Simulation summary

Task: estimate the r²SCAN result for an O atom (bonded to 4 In; 3.48 Å from the defect) at interstitial H (charge +1; as a hydroxyl; nearest metals In at 2.7 Å, In at 2.7 Å, In at 2.7 Å, In at 3.2 Å and In at 3.2 Å) in amorphous multicomponent oxide with In, Ga and Zn cations in a mole ratio of 10:1:1 (remark: not checked against measurements; a learned potential made the glass; the structure isn't a minimum in HSE06; without the cell's charged background, about 0.2 eV higher per unit of positive charge; with the core hole its sign may differ).
Answer: initial-state O 1s binding-energy shift (relative to its element's mean in the defect-free film) 0.23 eV and initial-state O 1s binding-energy shift (relative to the same atom without the defect) 0.13 eV